crystal & system & functional & remark & Zr 3d5/2 relative binding energy (substrate line set to zero) [eV] \\
\hline
OH-terminated m-ZrO2(-111) (4.5 bridging OH nm⁻²) & surface Zr atom (bonded to 6 O, and to Br of the adsorbate; 1.7 Å below the adsorbate-free surface's top heavy atom) beside reacted HBr (split into Br (on Zr) and H (on O)), areal coverage of 0.75 per square nanometer & PBEsol ΔSCF on r²SCAN+rVV10 geometries & its lab check passed, but had no case like this; other products may be lower; less sure for a transition metal in a compound & 0.09 \\